DFT results

LDA gives LiLaCoAl2 (space group P4/mmm) a density of states within about 0.2 eV of the Fermi energy of 0.523 states/eV per atom.

r2SCAN predicts that infinite-layer SrCuO2 (space group P4/mmm, tetragonal) ((001)-plane biaxial strain: +1.6%) has a density of states within about 0.2 eV of the Fermi energy of 0.182 states/eV per atom, a ⟨v_F⟩ of 6.695 10⁵ m/s, an E_strain of 7.451 meV atom⁻¹ and a half-trace of the in-plane stress tensor (compression negative) of 5.499 GPa.

LDA predicts that TiTaCSe2 (space group P3m1, trigonal) has a density of states within about 0.2 eV of the Fermi energy of 0.384 states/eV per atom.

PBEsol gives Ru2CoAl3 (space group P-3m1, trigonal) a density of states within about 0.2 eV of the Fermi energy of 0.727 states/eV per atom, an isotropically averaged Drude plasma energy of 5.538 eV, a ħω_p,ab of 5.603 eV, an unscreened plasma frequency along c of 5.404 eV, an orientationally averaged ρλ figure of merit of 8.490 10⁻¹⁶ Ω m² and an ab-plane ρ × λ of 8.674 10⁻¹⁶ Ω m².

LDA predicts that Ta2CuRuNi2Ga2 (space group C222, orthorhombic) has a density of states within about 0.2 eV of the Fermi energy of 0.516 states/eV per atom.

rVV10 predicts that sulphur (space group P42/mnm, tetragonal) has a density of states within about 0.2 eV of the Fermi energy of 0.572 states/eV per atom and a ⟨v_F⟩ of 4.943 10⁵ m/s.

PBEsol gives BaLaRu2Ge2 (space group P4mm, tetragonal) a density of states within about 0.2 eV of the Fermi energy of 0.716 states/eV per atom, a Voigt–Reuss–Hill shear modulus of 28.58 GPa, an isotropic Young's modulus in the Voigt–Reuss–Hill (VRH) scheme of 70.95 GPa, a C11 of 143.4 GPa, a C12 of 55.35 GPa and a C13 of 23.08 GPa.

LDA gives ZrFeRhGa (space group F-43m) (at 6 GPa) a density of states within about 0.2 eV of the Fermi energy of 0.164 states/eV per atom and a ⟨v_F⟩ of 2.969 10⁵ m/s.

WC gives nickel monoaluminide (space group Pmmn, orthorhombic) a density of states within about 0.2 eV of the Fermi energy of 0.496 states/eV per atom and a ⟨v_F⟩ of 5.004 10⁵ m/s.

r2SCAN gives AuInTe4 (space group C2/m, monoclinic) ((001)-plane biaxial strain: -3%) a density of states within about 0.2 eV of the Fermi energy of 0.378 states/eV per atom, an E_strain of 10.77 meV atom⁻¹ and a half-trace of the in-plane stress tensor (compression negative) of -1.641 GPa.

HSE06 predicts that ordered Sn0.5Ge0.5 (space group P-6m2, hexagonal) (uniaxial [0001] strain of +1.5%) has a density of states within about 0.2 eV of the Fermi energy of 0.011 states/eV per atom.

PBEsol+SOC predicts that Zr2Ru3Si (space group R-3m, rhombohedral) has a density of states within about 0.2 eV of the Fermi energy of 0.984 states/eV per atom.